{"formula": "VCo6Ge6", "sg": "No. 191", "case": "(10-11) surface, 3.7 Å thick film", "xc": "PBEsol", "density of electronic states g(E) within roughly 0.2 eV on either side of the Fermi level [states/eV per atom]": 1.222, "spin polarization near EF [%]": -19.37, "maximum atom-resolved spin moment [μB]": 1.782}
{"formula": "PdCuZnAl", "sg": "No. 99", "case": "(110) surface, 6.4 Å thick film", "xc": "PBEsol", "remark": "doubtful", "density of electronic states g(E) within roughly 0.2 eV on either side of the Fermi level [states/eV per atom]": 0.396}
{"formula": "Cr2Mn3Al", "sg": "No. 123", "xc": "PBEsol", "density of electronic states g(E) within roughly 0.2 eV on either side of the Fermi level [states/eV per atom]": 0.701}
{"formula": "Mg2Ni3P", "sg": "P63/mmc", "case": "(10-10) surface, 8.5 Å film", "xc": "r²SCAN", "density of electronic states g(E) within roughly 0.2 eV on either side of the Fermi level [states/eV per atom]": 0.580}
{"formula": "Sr2Pd2Ag", "sg": "No. 127", "case": "(100) surface, 14.8 Å thick film", "xc": "r²SCAN+SOC", "density of electronic states g(E) within roughly 0.2 eV on either side of the Fermi level [states/eV per atom]": 0.407}
{"formula": "Nb5Ir4Pd", "sg": "No. 123", "xc": "PBEsol", "density of electronic states g(E) within roughly 0.2 eV on either side of the Fermi level [states/eV per atom]": 0.813}
{"formula": "BaNi3", "sg": "No. 166", "xc": "BEEF-vdW", "density of electronic states g(E) within roughly 0.2 eV on either side of the Fermi level [states/eV per atom]": 0.952, "mean carrier speed at the Fermi energy [10⁵ m/s]": 2.747}
{"formula": "Hf3Ti2C2N3", "sg": "No. 44", "xc": "r²SCAN+SOC", "density of electronic states g(E) within roughly 0.2 eV on either side of the Fermi level [states/eV per atom]": 0.295}
{"formula": "Ti4Mo3", "sg": "No. 8", "case": "(010) surface, 6.3 Å thick film", "xc": "optPBE-vdW", "density of electronic states g(E) within roughly 0.2 eV on either side of the Fermi level [states/eV per atom]": 1.529}
{"formula": "PdZn5", "sg": "Amm2", "case": "(110) surface, 3.5 Å film", "xc": "r²SCAN", "remark": "doubtful", "density of electronic states g(E) within roughly 0.2 eV on either side of the Fermi level [states/eV per atom]": 0.353}
{"formula": "TiVRhGa", "sg": "No. 216", "case": "(110) surface, 10.8 Å thick film", "xc": "r²SCAN", "density of electronic states g(E) within roughly 0.2 eV on either side of the Fermi level [states/eV per atom]": 0.309, "spin polarization near EF [%]": 63.69, "maximum atom-resolved spin moment [μB]": 2.431}
{"formula": "YZrBi", "sg": "No. 139", "xc": "HSE03+SOC", "density of electronic states g(E) within roughly 0.2 eV on either side of the Fermi level [states/eV per atom]": 0.895}
{"formula": "PdAuNiSn2", "sg": "No. 156", "case": "(11-20) surface, 8.7 Å thick film", "xc": "HSE06", "remark": "doubtful", "density of electronic states g(E) within roughly 0.2 eV on either side of the Fermi level [states/eV per atom]": 0.306}
{"formula": "Ag2Cu7", "sg": "No. 148", "case": "(11-20) surface, 9.1 Å thick film", "xc": "r²SCAN", "remark": "doubtful", "density of electronic states g(E) within roughly 0.2 eV on either side of the Fermi level [states/eV per atom]": 0.316}
{"formula": "Hf2ZnC", "case": "(10-10) film, about 8 Å thick (on the ordered crystal's own axes)", "xc": "vdW-DF3-opt1", "density of electronic states g(E) within roughly 0.2 eV on either side of the Fermi level [states/eV per atom]": 0.698}
{"formula": "MnFeNiGa", "sg": "No. 216", "case": "(110) surface, 4.0 Å thick film", "xc": "r²SCAN", "density of electronic states g(E) within roughly 0.2 eV on either side of the Fermi level [states/eV per atom]": 0.616, "spin polarization near EF [%]": -39.52, "maximum atom-resolved spin moment [μB]": 4.061}
{"formula": "TiNb2Zn6", "sg": "No. 191", "xc": "PBEsol", "density of electronic states g(E) within roughly 0.2 eV on either side of the Fermi level [states/eV per atom]": 0.588, "Hill-averaged shear modulus GH [GPa]": 91.16, "VRH Young's modulus [GPa]": 224.9, "elastic stiffness c11 [GPa]": 268.4, "elastic stiffness c12 [GPa]": 80.10, "elastic stiffness c13 [GPa]": 86.66}
{"formula": "Co2PtNi4", "sg": "No. 44", "xc": "PBEsol", "density of electronic states g(E) within roughly 0.2 eV on either side of the Fermi level [states/eV per atom]": 1.161, "spin polarization near EF [%]": -70.31, "Hill-averaged shear modulus GH [GPa]": 112.7, "VRH Young's modulus [GPa]": 291.9, "maximum atom-resolved spin moment [μB]": 1.791, "VRH Poisson's ratio": 0.295}
{"formula": "La3Cu", "sg": "No. 44", "xc": "r²SCAN", "density of electronic states g(E) within roughly 0.2 eV on either side of the Fermi level [states/eV per atom]": 1.075, "mean carrier speed at the Fermi energy [10⁵ m/s]": 2.689}
{"formula": "Y3RuAl3Sn2", "sg": "No. 189", "case": "(10-10) surface, 12.4 Å thick film", "xc": "HSE06", "density of electronic states g(E) within roughly 0.2 eV on either side of the Fermi level [states/eV per atom]": 0.271}
{"formula": "Ta2Nb", "sg": "No. 139", "case": "(100) surface, 9.8 Å thick film", "xc": "r²SCAN", "density of electronic states g(E) within roughly 0.2 eV on either side of the Fermi level [states/eV per atom]": 0.789}
{"formula": "VWMo2Si8", "sg": "No. 35", "case": "(010) surface, 7.8 Å thick film", "xc": "HSE06", "density of electronic states g(E) within roughly 0.2 eV on either side of the Fermi level [states/eV per atom]": 0.350}
{"formula": "RaWF6", "sg": "No. 166", "xc": "N12", "density of electronic states g(E) within roughly 0.2 eV on either side of the Fermi level [states/eV per atom]": 1.606}
{"formula": "VIrAl2", "sg": "No. 225", "xc": "HLE17", "density of electronic states g(E) within roughly 0.2 eV on either side of the Fermi level [states/eV per atom]": 0.295, "mean carrier speed at the Fermi energy [10⁵ m/s]": 7.257, "spin polarization near EF [%]": 2.85, "maximum atom-resolved spin moment [μB]": 2.725}